DFT results

1. surface reaction N<sub>2</sub>H<sub>4</sub>(ads) + O(ads) → NH<sub>2</sub>NH(ads) + OH(ads) on Ru(0001) bearing 5.9 preadsorbed O per nm², periodic surface cell of 1.02 square nanometres: optB88-vdW//rev-vdW-DF2 (remark: the same calculation in rev-vdW-DF2 missed its lab check on clean surfaces' barriers) barrier height from the separately adsorbed reactants 0.41 eV
2. surface step HCl* + O* → OH* + Cl* over Al/Ru-terminated RuAl(110): optB88-vdW//rev-vdW-DF2 (remark: the same calculation in rev-vdW-DF2 missed its lab check; the top lies below the separated reactants or products) barrier height from the separately adsorbed reactants -0.04 eV
3. surface reaction Mo(CH<sub>2</sub>CHCH<sub>2</sub>)<sub>4</sub>(ads) + O(ads) → Mo(CH<sub>2</sub>CHCH<sub>2</sub>)<sub>3</sub>(ads) + CH<sub>2</sub>CH(CH<sub>2</sub>)O(ads) on Mo(110) bearing 9.1 preadsorbed O per nm², periodic surface cell of 1.75 square nanometres: rev-vdW-DF2 (remark: this method missed its lab check on clean surfaces' barriers; the barrier may be far too high, as the path may not begin at the reactant's lowest pose; the path's real top is probably higher; only an estimate, as no saddle converged) barrier height from the separately adsorbed reactants 2.70 eV
4. the reaction AlH(CH3)2* + CuI* → AlH(CH3)2I* + Cu* on Al/Cu-terminated η2-CuAl(001) (axes b < c < a): rev-vdW-DF2 (remark: this method missed its lab check) barrier height from the separately adsorbed reactants 1.08 eV
5. surface reaction Ir(acac)2(ads) + H(ads) → Ir(acac)(ads) + Hacac(ads) on Ir(100), Hacac: acetylacetone (enol), acac: acetylacetonate: RPBE//rev-vdW-DF2 (remark: the saddle is only one stage's, and another may be higher; the barrier may be far too high, as the path may not begin at the reactant's lowest pose; DFT didn't follow the whole path; the saddle is mainly another motion than the bond's breaking) barrier height from the separately adsorbed reactants 1.86 eV
6. NH<sub>3</sub>* + F* → NH<sub>2</sub>* + HF* on Al-terminated Ni<sub>2</sub>Al<sub>3</sub>(10-11): RPBE//rev-vdW-DF2 (remark: a lower minimum lies just before the saddle) barrier height from the separately adsorbed reactants 1.52 eV
7. reaction Rh(C2H4)2(acac)* + O* → Rh(C2H4)2* + CH3C(O)2CHC(CH3)O* on Rh(211) precovered with 7.9 O per nm², 1.78 nm² cell, acac: acetylacetonate: RPBE//rev-vdW-DF2 (remark: the surface itself rearranges; the layer rearranges into a higher form than its reference, and a lower one may exist; the barrier may be too high, as the path starts above the reactants' lowest state; only an estimate, as no saddle converged) barrier height from the separately adsorbed reactants 4.03 eV
8. the reaction CH3NCH* + O* → CH3NC* + OH* on Ni(111): r2SCAN+rVV10//rev-vdW-DF2 (remark: the same calculation in rev-vdW-DF2 missed its lab check) barrier height from the separately adsorbed reactants 1.34 eV
9. the reaction CH3C(CH3)O* + O* → CH3C(CH2)O* + OH* on W(110): RPBE//rev-vdW-DF2 barrier height from the separately adsorbed reactants 1.41 eV
10. reaction NH* + O* → OH* + N* on Al-terminated D023-ZrAl3(110): RPBE//rev-vdW-DF2 barrier height from the separately adsorbed reactants 1.35 eV